NbTa₃O₁₀ (Cm), under 8 GPa pressure by GGA-PBEsol → atomic volume 12.5 Å³/atom
HgMgGe₂P₄ (I-4), -2.4% uniaxial strain parallel to [001] by r²SCAN → atomic volume 22.0 Å³/atom